Computed values

Ni(NH3)4(NO2)2 (C2/m) by r2SCAN+U+rVV10 => me* (5° from [100]) 2.9 mₑ, electron effective mass at 5° from c* 12 mₑ, electron m* (∥ b) 16 mₑ
C6H34B20N2O2 (P-1) by r2SCAN+rVV10 => electron effective mass along a direction 22° from [110] 18 mₑ, electron effective mass along a direction 26° from [1−11] 28 mₑ
cadmium pyroborate (P-1) by DFT-r2SCAN => CB effective mass me* at 14° from the a* direction 0.42 mₑ, electron effective mass at 15° from c* 0.44 mₑ, electron effective mass at 3° from the b axis 0.48 mₑ
AgRhMo2O8 (P-3m1) by DFT-r2SCAN => me* in the ab plane 1.9 mₑ
Tl3SmBi2S6 (C2/m) by r2SCAN+rVV10 => electron effective mass along a direction 7° from [10−1] 0.17 mₑ, electron m* (∥ b) 0.36 mₑ, electron effective mass along a direction 12° from [101] 0.38 mₑ
SrZnOTe (Pnma) by DFT-r2SCAN => electron m* (∥ b) 0.19 mₑ, electron effective mass me* along the c direction 0.23 mₑ, conduction-band effective mass along a 0.31 mₑ
ordered HfI1.5Br1.5 (P-62m) by r2SCAN+rVV10 => me* in the ab plane 0.88 mₑ, electron effective mass me* along the c direction 3.2 mₑ
KNaNpSe3 (P21/m) by r2SCAN+rVV10 => electron effective mass along a direction 7° from [101] 19 mₑ, electron effective mass along a direction 8° from [10−1] 39 mₑ, electron m* (∥ b) 48 mₑ
Rb3OBr (Pnma) by r2SCAN+rVV10 => conduction-band effective mass along a 0.36 mₑ, electron effective mass me* along the c direction 0.37 mₑ, electron m* (∥ b) 0.39 mₑ
Rb3CoO2 (Pnma) by DFT-r2SCAN => electron m* (∥ b) 1.3 mₑ, conduction-band effective mass along a 1.7 mₑ, electron effective mass me* along the c direction 1.9 mₑ
Cs3Ho2YS6 (C2/m) by r2SCAN+rVV10 => conduction-band effective mass along a 0.44 mₑ, electron m* (∥ b) 0.44 mₑ, electron effective mass perpendicular to the ab plane 0.56 mₑ
KSr2BiF8 (I4/mmm) by DFT-r2SCAN => me* in the ab plane 1.6 mₑ, electron effective mass me* along the c direction 9.2 mₑ
NaMgAsO4 (Pnma) by DFT-r2SCAN => electron effective mass me* along the c direction 0.43 mₑ, conduction-band effective mass along a 0.47 mₑ, electron m* (∥ b) 0.47 mₑ
double perovskite LiNd2IrO6 by DFT-r2SCAN => electron effective mass at 15° from c* 2.6 mₑ, me* (15° from [100]) 5.6 mₑ, electron m* (∥ b) 15 mₑ
ScSbO4 (I41md) by DFT-r2SCAN => me* in the ab plane 0.41 mₑ, electron effective mass me* along the c direction 0.33 mₑ
Li2(N2H4)(BH4)2 (P212121) by r2SCAN+rVV10 => electron m* (∥ b) 1.5 mₑ, conduction-band effective mass along a 1.7 mₑ, electron effective mass me* along the c direction 4.9 mₑ
Fe9Al15O32 (C2) by r2SCAN+U => electron m* (∥ b) 40 mₑ
Sr2US4 (Pbam) by r2SCAN+rVV10 => electron effective mass me* along the c direction 2.2 mₑ, electron m* (∥ b) 3.7 mₑ, conduction-band effective mass along a 4.8 mₑ
C5H7FO4 (P21/c) by r2SCAN+rVV10 => electron effective mass perpendicular to the ab plane 4.3 mₑ, electron m* (∥ b) 14 mₑ, conduction-band effective mass along a 30 mₑ
AgAuGa2Te4 (I-4) by r2SCAN+rVV10 => me* in the ab plane 0.053 mₑ, electron effective mass me* along the c direction 0.040 mₑ
YBiO2F2 (P-4m2) by DFT-r2SCAN => me* in the ab plane 0.42 mₑ, electron effective mass me* along the c direction 0.53 mₑ
BiZnCoO5 (P21/c) by r2SCAN+U => electron m* (∥ b) 0.37 mₑ, electron effective mass along a direction 23° from [101] 0.45 mₑ, electron effective mass along a direction 5° from [10−1] 0.70 mₑ
Rb2CaThTe4 (P2/m) by r2SCAN+rVV10 => electron m* (∥ b) 0.43 mₑ, electron effective mass along [101] 0.68 mₑ, electron effective mass along a direction 5° from [10−1] 5.5 mₑ
CuMgO2 (Cmme) by DFT-r2SCAN => electron m* (∥ b) 0.59 mₑ, conduction-band effective mass along a 1.3 mₑ, electron effective mass me* along the c direction 3.2 mₑ